1. AlF₃/α-AlF₃(011̄2) with one AlF₃ unit added, ligand transfer F* + BCl3 → Cl* + BFCl2, which hands Cl to the added Al atom (originally bonded to 5 F; already with 1 Cl in place of as many F), 1.92 nm^2 surface supercell: transition-state theory on r2SCAN+rVV10 (remark: this method missed its lab check on barriers; a higher saddle may lie on the way; the barrier may be largely the molecule's release from another site; the saddle may be that of another motion) log10 of the reaction rate per free site (s⁻¹) from the gas at 1 Torr and 250 °C -1.9, log10 of the reaction rate per free site (s⁻¹) from the gas at 1 Torr and 350 °C -1.3, log10 of the rate constant (s⁻¹) from the adsorbed state at 150 °C -2.8, log10 of the rate constant (s⁻¹) from the adsorbed state at 250 °C 0.4, log10 of the rate constant (s⁻¹) from the adsorbed state at 350 °C 2.6
2. bare monoclinic HfO2(-111), band of the symmetric C-H stretch of CH3 bonded to Si (the higher in wavenumber of 2 such; one mode per cell) at the reacting site after the step SiMe2(NMe2)2 → SiMe2(NMe2)* + NMe2*, 1.3 nm² cell: DFT-PBEsol (remark: the product may have lower forms) average bond length for the stretching mode 1.103 angstrom
3. H/Si(110) at a coverage of one H on every top-layer Si atom, etch step (*Si)(*SiH)2Si(OCH3) + HF(g) → (*Si)(*SiH)SiF(OCH3) + *SiH2 (HF breaking the Si-Si chain bond), supercell cross-section 1.25 nm²: transition-state theory on RPBE//r2SCAN+rVV10 (remark: r2SCAN+rVV10 missed its lab check on barriers) log10 of the reaction rate per free site in s⁻¹ from the gas phase at 1 Torr and 25 °C -26.6, log10 of the reaction rate per free site in s⁻¹ from the gas phase at 1 Torr and 250 °C -14.0, log10 of the reaction rate per free site in s⁻¹ from the gas phase at 1 Torr and 600 °C -7.2
4. amorphous InGaZnO_x (In/Ga/Zn molar ratio 1/2/1), O atom (bonded to 2 Ga and 1 Zn at 1.84 to 2.14 Å), non-defective cell, melt-quench realization 6: LAK on r2SCAN geometries (remark: such values missed their lab check; a learned potential made the glass; the sign means little, as η is near 1) C_Q(¹⁷O) -4.42 MHz
5. amorphous indium-gallium oxide (1:5 In:Ga), O atom (bonded to 1 In and 3 Ga; to 1 In and 2 Ga without the defect; 2.38 Å from the defect) at an O vacancy (charge 0; the missing O was bonded to 2 In and 2 Ga; nearest metals Ga at 1.0 Å, Ga at 2.2 Å, In at 2.2 Å, In at 2.8 Å and Ga at 3.2 Å): DFT-r2SCAN (remark: not checked against measurements; a learned potential made the glass; with the core hole its sign may differ) initial-state oxygen 1s core-electron binding energy minus its mean value in the film without defects 0.53 eV, initial-state O 1s core-level binding energy shift relative to the same atom in the defect-free structure 0.64 eV
6. the reaction SiI2OH* → SiI2* + OH* on Mo/Si-terminated tetragonal MoSi2(110): harmonic transition-state theory on rev-vdW-DF2 (remark: this method missed its lab check on barriers) log10(k_f/s⁻¹) at 200 °C 0.8, log10(k_f/s⁻¹) at 300 °C 2.7, log10(k_f/s⁻¹) at 400 °C 4.0, log10 k_b (s⁻¹ per site, unit coverages) at 300 °C 8.0
7. diffusion of the interstitial H along the Σ5 (210)[001] symmetric tilt grain boundary in rock-salt TiN: DFT-r2SCAN (remark: not checked against measurements) migration barrier E_m, [001] direction 0.72 eV, migration barrier E_m, [12̄0] direction 2.92 eV, minimum migration barrier over directions, relative to the bulk value 0.28 eV, migration barrier in the easiest direction minus the bulk's, plus the segregation energy -2.51 eV
8. surface reaction HCOOH_ads → HCOO_ads + H_ads on Ru(101̄5) with 5.9 × 10¹⁴ cm⁻² of preadsorbed C₂H₅, cell cross-section 1.35 nm^2: harmonic transition-state theory on optB88-vdW//rev-vdW-DF2 (remark: the same calculation in rev-vdW-DF2 missed its lab check on clean surfaces' barriers; the layer has a lower arrangement that the search missed; the layer rearranges into a higher form than its reference, and a lower one may exist; the search may have missed a lower arrangement of the layer; any barrier to entering the layer is left out) log10 γ (reaction probability per gas-phase collision with the surface, no blocking by the layer, 300 °C) -0.8
9. reaction Mo(acac)3* → Mo(CH₃C(O)CC(CH₃)O)(acac)2* + H* on Mo(110) precovered with 3.4 C₂H₅ per nm², 1.75 nm² cell, acac: acetylacetonate: harmonic transition-state theory on r2SCAN+rVV10//rev-vdW-DF2 (remark: the same calculation in rev-vdW-DF2 missed its lab check on clean surfaces' barriers; may be too fast, as any rise to the separated fragments isn't counted) log10(k_f/s⁻¹) at 200 °C 11.9, log10(k_f/s⁻¹) at 300 °C 12.2, log10(k_f/s⁻¹) at 400 °C 12.4, log10 γ (reaction probability per gas-phase collision with the surface, no blocking by the layer, 300 °C) 0.0
10. 3-atom W cluster on the bare InP(110) surface, most stable structure found, including reactions with the surface: rev-vdW-DF2 (remark: the same calculation in r2SCAN+rVV10 missed its lab check; may include a change of the surface itself; an atom lies within the surface; the lowest form lies wholly beneath the top layer; it reacts with the surface, and a lower structure may well be missing) ΔE per atom relative to bulk metal 1.50 eV
11. 2H-aluminum nitride, hafnium–nitrogen defect pair (Hf_Al–Nᵢ), charge 0, atom: Hf with 6 N at 2.03 to 2.86 Å, part of the defect: DFT-r2SCAN ground-state partial charge on hafnium from Bader analysis 2.24 e
12. ZrO₂ (polar orthorhombic, No. 29) doped with Y on 6.25% of cation sites and H on 3.12% of anion sites, stress-free, single Zr₃₀Y₂O₆₂H₂ special quasirandom structure, lowest-barrier path found without constraints for polarization reversal in 32 formula units: r2SCAN+rVV10 (remark: not checked against measurements; its saddle is one of uniform reversal) polarization switching barrier 37.9 meV per formula unit
13. reaction Rh(C2H4)2(acac)* → Rh(C2H4)(acac)* + C2H4* on Rh(211) precovered with 7.9 NH per nm², 1.78 nm² cell, acac: acetylacetonate: rev-vdW-DF2 (remark: this method missed its lab check on clean surfaces' barriers; a lower path, on which other bonds change too, may exist) intrinsic activation energy of the surface step, from the adsorbed reactant 1.81 eV, TS energy vs. gas-phase reactant 0.56 eV
14. Ru on a Ni site at the Σ7 (321)[1̄11] symmetric tilt grain boundary of CsCl-structured NiAl, 1 solute atom per 0.92 nm²: DFT-PBEsol (remark: not checked against measurements) min E_seg vs. substitutional solute in bulk NiAl (E_seg < 0: segregation favored) -0.13 eV
15. amorphous gallium-zinc oxide (1:5 Ga:Zn), O atom (bonded to 1 Ga and 3 Zn; to 1 Ga and 2 Zn without the defect; 3.87 Å from the defect) at an O vacancy (charge 0; the missing O was bonded to 1 Ga and 3 Zn; nearest metals Ga at 1.6 Å, Zn at 1.7 Å, Zn at 2.6 Å, Zn at 2.8 Å and Ga at 3.2 Å): DFT-r2SCAN (remark: not checked against measurements; a learned potential made the glass; with the core hole its sign may differ) initial-state oxygen 1s core-electron binding energy minus its mean value in the film without defects 0.11 eV, initial-state O 1s core-level binding energy shift relative to the same atom in the defect-free structure 0.27 eV
16. cubic boron arsenide in F4̄3m, No. 216, stretched along [100] with all other stress components relaxed to a constant 4 GPa hydrostatic pressure, stress and strain in excess of their hydrostatic values: DFT-r2SCAN min. B-As distance at max. stress (neighbors defined at zero strain) 2.27 angstrom, maximum B–As bond length at peak stress (bonds as defined in the unstrained crystal) 2.27 angstrom